SrSbO3 in C2/m, no. 12 / HSE06 / computed bandgap energy: 1.89 eV
TiMo3Se2Te6 in P3m1, no. 156 / r2SCAN+rVV10 / lattice parameter a: 3.528 Å / cell length c: 27.66 Å
In7Te10 in R32, no. 155, Ge replacing In (site 3 of 3), 1/14 substitution / LDA (remark: doubtful) / computed largest gap near E_F: 0.257 eV
Ru2ZnAl3 in P4/mmm, no. 123, (101) surface, 11.7 Å thick film / HSE06 / vacuum work function: 3.78 eV